First-principles data

| formula | symmetry | theory | volume per atom [Å³/atom] |
|---|---|---|---|
| cubic ordered Cd0.5Zn0.5Pd | Fm-3m | optB88-vdW | 16.0 |